With GGA-PBEsol, we obtain for cubic perovskite CaTiO3 a theoretical electronic band gap of 1.9 eV. When CaTiO3 (Pnma) is measured, the band gap is 3.4 eV (n-type).